Formula	Space group	System	Functional	Remark	Result
diamond (carbon)	-	substitutional Mg complexed with substitutional O, charge 0, spin 1, about Cs symmetry, nucleus: C with 4 C at 1.53 to 1.55 Å, 6.13 Å from the atom with the most spin, mean of 2 alike	DFT-HSE06	the ground state is unsure	isotropic ¹³C hyperfine coupling a 12.4 MHz; axial ¹³C hyperfine coupling b (A∥ = a + 2b) 2.41 MHz; net spin on the atom (in its Voronoi cell) 0.035 electrons; net s spin on the atom (in its PAW sphere) 0.004 electrons; net p spin on the atom (in its PAW sphere) 0.023 electrons
monoclinic gallium oxide	-	C substitutional on O complexed with the O vacancy, charge -1, spin 1/2, on the O site with 3 Ga at a mean 1.91 Å and the O site with 4 Ga at a mean 2.01 Å, about Cs symmetry, nucleus: O with 3 Ga at 1.83 to 1.95 Å, 4.31 Å from the atom with the most spin	DD-PBE0 on HSE06 geometries	this charge is never the stable one	isotropic ¹⁷O hyperfine coupling a -6.30 MHz; axial ¹⁷O hyperfine coupling b (A∥ = a + 2b) -0.72 MHz; quadrupole coupling eQVzz/h of ¹⁷O 5.19 MHz; net spin on the atom (in its Voronoi cell) 0.004 electrons
gas-phase dissociative ionization e⁻ + Mg(NMe2)2 → Mg(NMe2) + NMe2⁺ (rearranged) + 2 e⁻	-	-	B2GP-PLYP-D3(BJ)//ωB97X-D3(BJ)	not checked against measurements	thermochemical threshold energy at 0 K 8.57 eV
MgZn7Se8	F-43m	N at an interstitial site, alloy with ordered site occupancies, growth conditions best suited to forming the defect, μ_N − μ_N(elemental) = -1.03 eV	r2SCAN with HSE06 band edges	a lower state may be missing; not checked against measurements	formation energy with Fermi level at valence band top (charge -3) 11.83 eV; formation energy with Fermi level in mid gap 4.43 eV
β-Si3N4(0001) surface with 6.0 OH and 6.0 NH groups per nm²	-	C atom (bonded to 3 H and C; C-C 1.54 Å) of intact adsorbed AlEt3, θ = 0.67 nm⁻²	r2SCAN+rVV10	the surface is metastable, as it has a lower form	bond length C-H 1.09 Å; height above the adsorbate-free surface's top heavy atom 2.7 Å
clean (110) surface of tungsten	-	one impact of a neutral 50 eV Ar atom, normal incidence, impact parameters 1.57 and 1.69 Å to two top-layer W atoms, slab at 0 K, depth measured from the topmost host atom, positive inward	r2SCAN molecular dynamics	one trajectory, not a mean	distance from the projectile to its nearest atom (at 0.8 fs) 4.27 Å; distance from the projectile to its nearest atom (at 5 fs) 3.67 Å; distance from the projectile to its nearest atom (at 9.2 fs) 3.10 Å; distance from the projectile to its nearest atom (at 13.4 fs) 2.56 Å; distance from the projectile to its nearest atom (at 17.7 fs) 2.09 Å; distance from the projectile to its nearest atom (at 22.4 fs) 1.76 Å
free-standing Hf0.5Zr0.5O2 slab (parent phase: monoclinic P21/c, orientation: (001), cation layers: 6)	-	Hf/Zr alternating planes, 2×1 cell, bare surfaces, 1 Be_Hf and 1 V_O per 53 Å² cell, dopants in the subsurface cation layer of the face whose vacuum level was lower before doping	r2SCAN+rVV10	this method missed its lab check	segregation energy from the film's middle (negative if favorable) -0.650 eV per Be
4H-SiC(11-20), originally bare, with an adsorbed HF density of 11.2 nm⁻²	-	cell area 1.07 nm²	HSE06//r2SCAN+rVV10	a rebuilt layer, which a real surface needn't reach; r2SCAN+rVV10 missed its lab check on level shifts	shift of the vacuum level from the unmodified surface (against the potential deep in the slab) 1.01 eV
the aqueous cleavage of the Ge-O bond of Ge(OH)3-OGe(OH)3 (a cluster model of GeO2) by H3PO4	-	no further explicit waters, etchant at 1 mol/L, associative path	r2SCAN-D4/SMD//B3LYP-D4	this method missed its lab check	Gibbs energy barrier at 25 °C (largest rise from the reactants or any minimum reached first) 35.9 kJ/mol; log10 of the Eyring rate per bond in s⁻¹ (25 °C, 1 mol/L of etchant) 6.5
surface reaction SiH2Cl2_ad → SiH2Cl_ad + Cl_ad on Si-terminated WSi2(112) (tetragonal phase) in the presence of 6.4 coadsorbed Br per nm²	-	A = 1.24 nm²	optB88-vdW//rev-vdW-DF2	the same calculation in rev-vdW-DF2 missed its lab check on clean surfaces' barriers; the surface itself rearranges; the layer rearranges into a higher form than its reference, and a lower one may exist; the layer has a lower arrangement that the search missed	reverse activation barrier from the separately adsorbed products 2.04 eV
the reaction AlH2(Me-amd)* → AlH(Me-amd)* + H* on Al/Ru-terminated RuAl(110)	-	Me-amd: N,N'-dimethylacetamidinate	harmonic transition-state theory on rev-vdW-DF2	this method missed its lab check on barriers	log10 of the forward rate constant in s⁻¹ (200 °C) 12.1; log10 of the forward rate constant in s⁻¹ (300 °C) 12.3; log10 of the forward rate constant in s⁻¹ (400 °C) 12.4; log10 of the reaction probability per collision from the gas (300 °C) 0.0
bare Rh(111)	-	ordered monolayer of the phosphonic acid C6H2F5O3P (R-PO(OH)2 → RPO3H* + ½ H2, R = pentafluorophenyl), 3.22 molecules per nm², 2 per cell	rev-vdW-DF2	this kind of calculation missed its lab check; such tilts were far too large	mean tilt of the tails from the surface normal 4 degrees
Ru(0001) surface with a 1/4 ML p(2×2) oxygen adlayer in hcp hollow sites	-	surface Ru atom (bonded to 9 Ru, and to N of the adsorbate; 1.1 Å below the adsorbate-free surface's top heavy atom; one of 2 alike) beside intact adsorbed SiH2(NMe2)2, θ = 0.99 nm⁻²	RPBE ΔSCF on r2SCAN+rVV10 geometries	its lab check passed, but had no case like this; at best metastable, as a reacted form is lower; a bond of the surface opens	core-level Ru 3d5/2 binding energy (from the Fermi level, calibrated to one measured line) 279.74 eV; core-level Ru 3d5/2 binding-energy shift (relative to the substrate's own line) -0.26 eV
polar Pca2₁ phase of Hf0.5Zr0.5O2 with 6.25 cat.% Ba and compensating vacancies on 3.12% of O sites	-	Hf15Zr15Ba2O62 SQS (one configuration), (001) film strained biaxially by -2%, collective polarization reversal, anions crossing the cation planes, Pbcm-mediated	DFT-r2SCAN	not checked against measurements	switching barrier 119.6 meV per formula unit; energy of the reversed state relative to the start, with the dopants left in place -0.5 meV per formula unit; spontaneous polarization (half the charge switched along c) 59.2 μC/cm²
a shorted capacitor of wurtzite Al0.86B0.14N (0001) between Ta-ended TaN(111) electrodes	-	8 cation planes thick, ordered alloy with zigzag chains of the rarer cation, rock-salt TaN strained to fit the film, single domain	LDA on r2SCAN+rVV10 geometries	not checked against measurements; an interface reacted	out-of-plane electric field in the film (negative if it opposes the polarization) 0.4 MV/cm
non-crystalline In-Ga oxide of metal composition In:Ga = 3:1	-	O atom (bonded to 3 In and 1 Ga at 2.03 to 2.21 Å), pristine, quenched model 8	DFT-r2SCAN	such values missed their lab check; a learned potential made the glass	quadrupole coupling C_Q of ¹⁷O 2.32 MHz; field-gradient asymmetry η 0.68
GaN (gallium nitride)	P6_3mc	struck N lattice atom, B4 (wurtzite) structure, knock-on atom with 4 bonds to Ga, 192-atom box at 0 K, knock-on direction [-0.79 -0.21 1 -0.34], 40° from aiming at a first neighbour, Ga atom at forward distance 1.5 Å and lateral offset 1.2 Å	r2SCAN molecular dynamics	-	greatest kinetic energy of any other atom (after a recoil of 35.7 eV) 11.6 eV; greatest kinetic energy of any other atom (after a recoil of 39.1 eV) 12.8 eV; greatest kinetic energy of any other atom (after a recoil of 42.8 eV) 11.7 eV
the reaction CCHCHCHCHC* → CCHCHCHCC* + H* on Ir(100)	-	-	r2SCAN+rVV10//rev-vdW-DF2	not checked against measurements	reaction energy (each species adsorbed separately) -0.48 eV
gas-phase dissociative electron attachment e⁻ + ScCp2(SH) → ScCp2⁻ + SH	-	-	ωB97M-V//ωB97X-D3(BJ)	not checked against measurements; a ground state's spin is unsure	thermochemical threshold energy at 0 K 3.94 eV
the gas-phase insertion WO2Cl2 + GeH2 → WO2(GeH2Cl)Cl	-	-	transition-state theory with Eckart tunneling on ωB97M-V//ωB97X-D3(BJ)	this method missed its lab check on rates; in ωB97M-V at 300 °C it's limited by collisions, so only an upper bound; overstated, as the saddle lies below the reactants; may be far slower at low pressure	log10 of the reaction probability per collision (100 °C, high-pressure limit) 0.0; log10 of the reaction probability per collision (200 °C, high-pressure limit) 0.0; log10 of the reaction probability per collision (300 °C, high-pressure limit) 0.0; log10 of the reaction probability per collision (400 °C, high-pressure limit) 0.0
AlI3 adsorbed on Al/Ir-terminated IrAl(110) precovered with 2.9 CH2CHCH2 per nm²	-	1.02 nm² cell	rev-vdW-DF2	-	shortest bond from adsorbate Al to surface Ir 2.46 Å; shortest bond from adsorbate I to surface Ir 2.75 Å; longest Al-I bond length within the adsorbate 2.71 Å
antipolar o-HfO2 (Pbca) with 9.38% of cation sites occupied by Al and 9.38% by V	-	zero pressure, one Hf26Al3V3O64 SQS	r2SCAN+rVV10	-	effective coordination number of Al 5.0; mean bond length of Al 1.920 Å; effective coordination number of Hf 6.7; mean bond length of Hf 2.124 Å; effective coordination number of V 4.3; mean bond length of V 1.820 Å
the reaction CH2CHCH2* → CH2CHCH* + H* on Pt(111)	-	-	r2SCAN+rVV10//rev-vdW-DF2	not checked against measurements	reaction energy (each species adsorbed separately) 0.01 eV
aqueous SiH2(GeH3)-GeH3 + NH2O⁻ reaction (Si–Ge cleavage, SiGe cluster model)	-	plus 3 explicit H2O, etchant conc. 1 M, proceeding associatively	r2SCAN-D4/SMD//B3LYP-D4	this method missed its lab check; no saddle was found, so a constrained structure stands in for it; in ωB97M-V/SMD it lies below a neighboring minimum, so is no barrier from that side	Gibbs energy of the second transition state relative to the separated reactants (Si-Ge breaks, 25 °C) 22.4 kJ/mol
α-cristobalite SiO2(101) with 4.9 single silanols per nm²	-	O atom (in C3H9O4Si; bonded to 2 O) of the adsorbed product of the step O-SiHMe(OEt)* + O3 → O-SiH(OEt)(OOOMe)* (earlier: SiHMe(OEt)2 binds at O-H and loses OEt as EtOH), coverage 0.61 per nm²	HSE06 ΔSCF on r2SCAN+rVV10 geometries	not checked against measurements; the product may have lower forms; less sure, as electrons probably drifted into a level that the hole pulls down	core-level O 1s binding-energy shift (relative to O bonded to 2 O in gaseous O3) -6.80 eV
(0001)-oriented α-Al2O3 with a hydroxylated surface (15.3 bridging OH sites/nm²)	-	gain peak (mostly the C-C stretch of CH bonded to two C) in the infrared difference spectrum (after less before, reacting groups only, field normal to the surface, 20 cm-1 line width) of the step O-H* + SiPh(OMe)3 → O-SiPh(OMe)2* + MeOH, simulation cell of 1.4 nm²	r2SCAN+rVV10	not checked against measurements; the product may have lower forms	infrared intensity gained (per cell, as that of one line of the same height) 7.2 km/mol
surface step Al(CH3)3(ads) → Al(CH3)2(ads) + CH3(ads) on Al/Co-terminated CoAl(110) with a preadsorbed CO coverage of 6.6 nm⁻²	-	A = 0.91 nm²	RPBE//rev-vdW-DF2	this method puts whole depositions too far uphill; an adsorbed state may be short-lived	reaction energy (each species adsorbed separately) -0.72 eV
tetragonal (P42/nmc) Hf0.5Zr0.5O2 co-doped with 6.25 at.% Al and 6.25 at.% Ta (cation basis)	-	epitaxially strained to the (001) plane of the polar phase at 0% biaxial strain, in its own lowest-energy orientation, single Hf14Zr14Al2Ta2O64 SQS	HSE06 on r2SCAN+rVV10 geometries	not checked against measurements; the tetragonal cell is distorted, and is tetragonal only on average	highest filled level relative to the polar Pca21 film's (aligned at the anions) -0.15 eV; lowest empty level relative to the polar Pca21 film's (aligned at the anions) -0.07 eV
the gas-phase ligand exchange SiBr(CH3)3 + Al(CH3)3 → Si(CH3)4 + Al(CH3)2Br	-	-	ωB97X-D3(BJ)	-	reaction entropy at 298 K and 1 bar -11.9 J/(mol K); zero-point contribution to the reaction enthalpy 4.1 kJ/mol
reaction Al(CH3)3* → Al(CH3)2* + CH3* on Al-terminated Al3Ti(110) whose surface already holds 3.6 N(CH3)2 per nm²	-	A = 1.4 nm²	harmonic transition-state theory on rev-vdW-DF2	this method missed its lab check on clean surfaces' barriers; an adsorbed state may be short-lived; it may split as it lands; the layer rearranges into a higher form than its reference, and a lower one may exist; the barrier may be far too high, as the top wasn't joined to the reactant; no saddle, as the path falls straight to the products; further bonds break past the saddle	log10 of the forward rate constant in s⁻¹ (200 °C) -0.6; log10 of the forward rate constant in s⁻¹ (300 °C) 1.2; log10 of the forward rate constant in s⁻¹ (400 °C) 2.5
intermediate of the gas-phase ligand exchange WO2Cl2 + Al(N(CH3)2)3 → WO2(N(CH3)2)Cl + Al(N(CH3)2)2Cl	-	on the singlet surface, new bonds made with the old ones still present	ωB97M-V//ωB97X-D3(BJ)	not checked against measurements	enthalpy at 298 K relative to the separated reactants -145.0 kJ/mol
outward diffusion of H at the ferromagnetic Co(0001) surface	-	the most weakly bound atom of an adsorbed layer of 10.5 H atoms/nm² (5 per cell), with the others left on the surface, from its most stable site up to 2.15 Å deep to that on the surface	RPBE on rescaled rev-vdW-DF2 geometries	not checked against measurements	overall barrier (without zero-point energy) 0.16 eV